## Fe3Sn (space group Fm-3m), Zn substituting for Fe (next to 4 Fe and 4 Sn), 8.33% Zn
MS-PBEl results
N(E) within ~0.4 eV of EF: 0.620 states/eV per atom
spin polarization around the Fermi energy: -35.85 %
net spin magnetization integrated over the cell: 25.09 μB
maximum atom-resolved spin moment: 2.622 μB

## CoFe2Ge (space group F-43m), Rh atom occupying a Fe lattice site (next to 4 Fe and 4 Ge), 1 in every 16 substituted
r2SCAN results
N(E) within ~0.4 eV of EF: 0.573 states/eV per atom
spin polarization around the Fermi energy: -27.97 %
net spin magnetization integrated over the cell: 45.38 μB
maximum atom-resolved spin moment: 2.925 μB

## Fe2Si (space group P-3m1)
HSE06 results
N(E) within ~0.4 eV of EF: 0.361 states/eV per atom
spin polarization around the Fermi energy: -28.87 %
maximum atom-resolved spin moment: 2.966 μB

## Ta3TiP4 (space group C2)
PBEsol results
N(E) within ~0.4 eV of EF: 0.499 states/eV per atom
TiP–TaP mixing energy (I41md endmembers as reference): 1.178 meV per atom